{"formula": "CsCuS", "sg": "Cmcm", "xc": "r2SCAN+rVV10", "mass density [g/cm^3]": 4.13, "energy above the convex hull of competing phases [meV/atom]": 46, "cohesion energy [eV per atom]": 3.51}
{"formula": "AlPdSc", "sg": "P-62m", "xc": "r²SCAN", "mass density [g/cm^3]": 5.63, "energy above the convex hull of competing phases [meV/atom]": 18, "cohesion energy [eV per atom]": 4.78, "total density of states (TDOS) at E_F [per eV per atom]": 0.75}
{"formula": "rubidium ferrite", "sg": "Fd-3m", "xc": "r2SCAN+U", "mass density [g/cm^3]": 3.78, "energy above the convex hull of competing phases [meV/atom]": 82}
{"formula": "Hf4O13Ta2", "sg": "Ima2", "xc": "r²SCAN", "mass density [g/cm^3]": 10.66, "energy above the convex hull of competing phases [meV/atom]": 38, "cohesion energy [eV per atom]": 7.62}
{"formula": "Cs2LiAlH6", "sg": "P-3m1", "xc": "r²SCAN", "mass density [g/cm^3]": 3.13, "energy above the convex hull of competing phases [meV/atom]": -25, "cohesion energy [eV per atom]": 2.44}
{"formula": "Gd3H2O2Cl2", "sg": "P-3m1", "xc": "PBE", "mass density [g/cm^3]": 5.57, "energy above the convex hull of competing phases [meV/atom]": 43, "cohesion energy [eV per atom]": 4.97, "total density of states (TDOS) at E_F [per eV per atom]": 0.46}
{"formula": "H4Ni2Th", "sg": "P6/mmm", "xc": "r²SCAN", "mass density [g/cm^3]": 8.82, "energy above the convex hull of competing phases [meV/atom]": 217, "cohesion energy [eV per atom]": 3.73, "total density of states (TDOS) at E_F [per eV per atom]": 0.72}
{"formula": "CuOPTh", "sg": "P4/nmm", "xc": "r²SCAN", "mass density [g/cm^3]": 9.04, "energy above the convex hull of competing phases [meV/atom]": -47, "cohesion energy [eV per atom]": 6.20, "total density of states (TDOS) at E_F [per eV per atom]": 0.03}
{"formula": "GeO4U", "sg": "I4_1/amd", "xc": "r²SCAN", "mass density [g/cm^3]": 7.60, "cohesion energy [eV per atom]": 6.19}
{"formula": "Hg13Li2Mn2O3", "sg": "C2/m", "xc": "r²SCAN", "mass density [g/cm^3]": 11.32, "cohesion energy [eV per atom]": 1.87, "total density of states (TDOS) at E_F [per eV per atom]": 0.29}
{"formula": "vanadium-gallium", "sg": "Fm-3m", "experimental value": "V3Ga (Pm-3n): density 6.64 g/cm³ (x-ray lattice parameters)", "xc": "PBE", "mass density [g/cm^3]": 6.64, "energy above the convex hull of competing phases [meV/atom]": 47, "cohesion energy [eV per atom]": 4.82, "total density of states (TDOS) at E_F [per eV per atom]": 0.09}
{"formula": "LaMn3O12V4", "sg": "Im-3", "xc": "r²SCAN", "mass density [g/cm^3]": 5.61, "energy above the convex hull of competing phases [meV/atom]": 9, "cohesion energy [eV per atom]": 5.96, "total density of states (TDOS) at E_F [per eV per atom]": 0.46}
{"formula": "zinc-blende cadmium selenide", "sg": "F-43m", "experimental value": "density 5.74 g/cm³ (zincblende, 300 K); CdSe (P63mc): cohesive energy 108.8 kcal/mol, or 2.359 eV per atom (atomization energy per formula unit)", "xc": "r2SCAN+rVV10", "mass density [g/cm^3]": 5.59, "cohesion energy [eV per atom]": 2.74}
{"formula": "O4ScU", "sg": "R-3m", "xc": "PBEsol", "mass density [g/cm^3]": 8.34, "total density of states (TDOS) at E_F [per eV per atom]": 0.50}
{"formula": "CsCl-type indium antimonide", "sg": "Pm-3m", "experimental value": "InSb (F-43m): cohesive energy 542 kJ/mol (heats of formation); InSb (zincblende, F-43m): density 5780 kg/m³, or 5.78 g/cm³ (298 K)", "xc": "r²SCAN", "mass density [g/cm^3]": 7.29, "energy above the convex hull of competing phases [meV/atom]": 395, "cohesion energy [eV per atom]": 2.33, "total density of states (TDOS) at E_F [per eV per atom]": 0.55}
{"formula": "BaCoF4", "sg": "Cmc2_1", "experimental value": "density 4.98 g/cm³ (single crystal)", "xc": "r2SCAN+U", "mass density [g/cm^3]": 5.04}
{"formula": "FeO6RuSr2", "sg": "P4/mbm", "xc": "r2SCAN+U", "mass density [g/cm^3]": 5.90, "energy above the convex hull of competing phases [meV/atom]": 38, "total density of states (TDOS) at E_F [per eV per atom]": 0.10}
{"formula": "TiVN2", "sg": "R-3m", "xc": "r²SCAN", "mass density [g/cm^3]": 5.68, "cohesion energy [eV per atom]": 6.35, "total density of states (TDOS) at E_F [per eV per atom]": 0.118}
{"formula": "Ru4SiTi2W", "sg": "P4/mmm", "xc": "r²SCAN", "mass density [g/cm^3]": 10.61, "energy above the convex hull of competing phases [meV/atom]": 122, "cohesion energy [eV per atom]": 6.48, "total density of states (TDOS) at E_F [per eV per atom]": 0.62}
{"formula": "Cl2HSc", "sg": "P6_3/mmc", "xc": "r2SCAN+rVV10", "mass density [g/cm^3]": 2.90, "energy above the convex hull of competing phases [meV/atom]": -7, "cohesion energy [eV per atom]": 4.20}
{"formula": "MgO4SrTi", "sg": "C2/m", "xc": "r²SCAN", "mass density [g/cm^3]": 4.40, "energy above the convex hull of competing phases [meV/atom]": 69, "cohesion energy [eV per atom]": 6.04}
{"formula": "Br6Ni2Pd", "sg": "C2/m", "xc": "r2SCAN+rVV10", "mass density [g/cm^3]": 5.42, "energy above the convex hull of competing phases [meV/atom]": 23}
{"formula": "La3U2Sb4", "sg": "P63/mcm", "xc": "r2SCAN+rVV10", "mass density [g/cm^3]": 8.47, "energy above the convex hull of competing phases [meV/atom]": 183, "cohesion energy [eV per atom]": 4.96, "total density of states (TDOS) at E_F [per eV per atom]": 0.64}
{"formula": "DyPt2Sb", "sg": "Pnma", "xc": "PBE", "mass density [g/cm^3]": 13.43, "total density of states (TDOS) at E_F [per eV per atom]": 0.23}